At the r²SCAN level, tetragonal TiTaO4 in I41/a, tetragonal (under 20 GPa) shows a net spin moment of 0.17 μB per atom. At the DFT-LDA level, cubic perovskite TlNiF3 shows a net spin moment of 0.00 μB per atom. In the lab, TlNiF3 (6H, P63/mmc) shows a saturation moment per atom of 0.084 μB (77 K). According to N12, monoclinic CoB2O4 in C2/c, monoclinic (AFM ↑↑↓↓) has a net spin moment of 0.00 μB per atom. According to HSE, TiWAl10 in P312 has a net spin moment of 0.11 μB per atom. At the HSE level, trigonal VMo2TaSe8 in P3m1, trigonal shows a net spin moment of 0.13 μB per atom. According to r²SCAN, tetragonal LaMn2Sn2 in I4/mmm, tetragonal has a net spin moment of 0.00 μB per atom. According to HSE, FePt3 in P4/mmm has a net spin moment of 0.00 μB per atom. In experiments on FePt3 (disordered fcc, Fm-3m), the saturation moment per atom is 1 μB (disordered by cold working, low temperature). At the r²SCAN level, tetragonal CrCu3 in I4/mmm, tetragonal (remark: not the ground state) shows a net spin moment of 1.00 μB per atom. At the r²SCAN level, orthorhombic Mn2Rh4NiPd in Cmmm, orthorhombic shows a net spin moment of 0.93 μB per atom. According to GGA-PBEsol, trigonal Co4In3Ni3 in P3m1, trigonal (at the lattice parameters of Co4Pd3Ni3) has a net spin moment of 0.72 μB per atom. According to r2SCAN+rVV10, W2V2STe7 in P3m1 (-2% biaxial strain in the (0001) plane) has a net spin moment of 0.16 μB per atom. According to GGA-PBEsol, MgMnMo2O8 in P2 (+1% biaxial strain in the (010) plane) has a net spin moment of 0.42 μB per atom. At the HISS level, hexagonal ZrNi6Zn in P-6m2, hexagonal shows a net spin moment of 0.44 μB per atom. At the LDA (VWN) level, hexagonal GdSH in P-6m2, hexagonal shows a net spin moment of 2.33 μB per atom. At the WC level, cubic Cr4AgHgSe8 in F-43m, cubic (AFM ↑↑↓↓) shows a net spin moment of 0.00 μB per atom. At the r2SCAN+rVV10 level, CdFeC2O6 in R-3 shows a net spin moment of 0.40 μB per atom. At the DFT-LDA level, tetragonal HfMn2Zn3 in P4/mmm, tetragonal shows a net spin moment of 0.00 μB per atom. At the GGA-PBEsol level, orthorhombic Co2Pd6Ni in Fmmm, orthorhombic ((001)-plane biaxial strain: +1.5%, cell clamped out of plane) shows a net spin moment of 0.76 μB per atom. According to r²SCAN, tetragonal Ca2NiN2 in I4/mmm, tetragonal ([001]–[110] shear strain: +2.4%) has a net spin moment of 0.00 μB per atom. According to HSE, trigonal BaIrGeO6 in P312, trigonal (ε_biax = +1% in the (0001) plane) has a net spin moment of 0.33 μB per atom. According to GGA-PBEsol, orthorhombic NbCo6Ti5 in Cmmm, orthorhombic has a net spin moment of 0.43 μB per atom. According to r²SCAN, cubic MnAl in Pm-3m, cubic has a net spin moment of 1.58 μB per atom. According to r2SCAN+D3(BJ), orthorhombic OsCl4 in Cmmm, orthorhombic ((001)-plane biaxial strain: +2%, cell clamped out of plane) has a net spin moment of 0.00 μB per atom. At the vdW-DF-cx level, monoclinic CrTaN2 in Cm, monoclinic shows a net spin moment of 0.00 μB per atom. According to HSE, hexagonal Ni3Co in P63/mmc, hexagonal (ε_biax = -1.2% in the (0001) plane) has a net spin moment of 1.08 μB per atom. In the lab, unstrained Co0.25Ni0.75 (alloy, fcc, Fm-3m) shows a saturation moment per atom of 0.876 μB (298 K). According to r²SCAN, tetragonal Ti4CrN5 in I4/mmm, tetragonal has a net spin moment of 0.24 μB per atom. According to v2-sregTM, trigonal Fe5Si in P-3m1, trigonal (ε_biax = +0.5% in the (0001) plane) has a net spin moment of 1.62 μB per atom. According to SCAN+rVV10, MgFe3O4 in Pm-3m (spins up-up-down) has a net spin moment of 0.50 μB per atom. According to HSE, tetragonal Pb4MnSe2Te3 in I4mm, tetragonal ((001)-plane biaxial strain: +2.4%, cell clamped out of plane) (remark: not the ground state) has a net spin moment of 0.50 μB per atom. At the r²SCAN level, cubic Mn3Ge in Pm-3n, cubic (remark: doubtful) shows a net spin moment of 2.79 μB per atom. Experiment gives Mn3Ge (D0_22, I4/mmm) a saturation moment per atom of 0.23 μB (298 K, composition Mn3.4Ge). At the DFT-LDA level, hexagonal Y2TiLi6 in P6/mmm, hexagonal shows a net spin moment of 0.00 μB per atom. According to vdW-DF2, Zr2VS2Se4 in P3m1 has a net spin moment of 0.12 μB per atom.